Simulation summary

bare Mo(110), band of the up-and-down vibration of H bonded to three Mo (mixed with the in-plane vibration of H bonded to three Mo; one mode per cell) at the reacting site after the step NH3 → NH2* + H* (NH3 dissociates at a bond to H), 1.1 nm² cell by PBEsol (remark: such values missed their lab check in r2SCAN+rVV10; the product may have lower forms) → harmonic frequency ω 1190 cm^-1
diamond cubic Si (space group Fd-3m), Zn on Si's site next to Zn on Si's site, charge +1, spin 1/2, about C2h symmetry, nucleus: Si with 4 Si at 2.33 to 2.36 Å, 3.81 Å from the atom with the most spin, mean of 4 alike by DD-PBE0 on HSE06 geometries (remark: probably depends on the cell's size; sensitive to the k-mesh; the isotropic part lacks core polarization) → isotropic hyperfine constant a(²⁹Si) 0.70 MHz, ²⁹Si anisotropic HFCC A_aniso (A∥ = A_iso + 2A_aniso) -1.83 MHz
gaseous BCpCl2, name: dichloro(cyclopentadienyl)borane by binary-encounter-Bethe (BEB) theory on Hartree-Fock orbitals with an ωB97M-V threshold (remark: not checked against measurements) → σ_ion (total, electron impact, 70 eV) 18.1 Å², σ_ion (total, electron impact, 100 eV) 17.6 Å², σ_ion (total, electron impact, 200 eV) 13.8 Å², σ_ion (total, electron impact, 500 eV) 8.04 Å², σ_ion (total, electron impact, 1000 eV) 4.86 Å²
the reaction cyclo[C(C(C)(CH2))CCHC(CH2)CHCH]* → cyclo[C(C(C)(CH2))CCC(CH2)CHCH]* + H* on Ru(10-15) by r2SCAN+rVV10//rev-vdW-DF2 (remark: not checked against measurements) → ΔE_rxn (species adsorbed separately) -0.26 eV